formula, space group, functional, real part of the dielectric function at 633 nm, imaginary part of the dielectric function at 633 nm
ScNiPtIn, "F-43m, no. 216", r²SCAN, -3.5, 11
Li2PdAl, "F-43m, no. 216", r²SCAN, -15, 4.4
ordered Ba0.5Ca0.5Cu5, "Pmmm, no. 47", r²SCAN, -8.3, 9.8
La3CO2, "Immm, no. 71", r²SCAN, 0.96, 4.5
La3Ru2Cu4, "C2/m, no. 12", r²SCAN, -1.2, 28
La2Pd3AlGe4, P-4m2, r²SCAN, 3.5, 15
LaYAu2Si2, "P-3m1, no. 164", r²SCAN, -3.2, 15
MgRu2Ga2, "P4/mbm, no. 127", r²SCAN, 1.4, 26
Bi3Te2Se2, "C2/m, no. 12", r²SCAN+rVV10, 20, 24
PdBr3F, C2/m, r²SCAN, 0.89, 4.4
Pd7Cu2, "P-31m, no. 162", r²SCAN, -14, 18
Y-124 (Y-124), -, r²SCAN, 1.7, 4.7
Y2NiIn3, Pmm2, r²SCAN, -1.8, 17
YIrPdGe2, I-4m2, r²SCAN, 0.18, 13
Y3Au7Si4, "C2/m, no. 12", r²SCAN, 3.0, 23
BaBi2O5, "Cmcm, no. 63", r²SCAN, 1.7, 0.80
Zn2SiAs3, Imm2, r²SCAN, 7.6, 2.0
Ta4W3Cr, "P4/mmm, no. 123", r²SCAN, -0.91, 17
SrMgAu, "P4/nmm, no. 129", r²SCAN, -12, 14
Ti2WFe5B2, "P4/mbm, no. 127", r²SCAN, 22, 39
SbP2, "C2/m, no. 12", r²SCAN+rVV10, 11, 9.9
La2AlSn, "Amm2, no. 38", r²SCAN, 8.0, 16
Hf4Rh5Ir, "C2/m, no. 12", r²SCAN, 4.9, 24
Sc6Rh7Al16, "Fm-3m, no. 225", r²SCAN, 1.1, 13
Mg5Pd4Sn, "P4/mmm, no. 123", r²SCAN, -17, 11
Zr2Pd4Pt, "C2/m, no. 12", r²SCAN, 7.8, 18
CaIrZn, "Imma, no. 74", r²SCAN, -5.5, 17
Sc2Ni, "Pnma, no. 62", r²SCAN, 1.9, 19
CaIr3Ge7, "R-3c, no. 167", r²SCAN, 15, 19
ZrCoZnIn, "F-43m, no. 216", r²SCAN, 4.0, 20
FePd2, I4/mmm, r²SCAN, -2.7, 22
ScHfNi2Sn2, "P3m1, no. 156", r²SCAN, 9.7, 23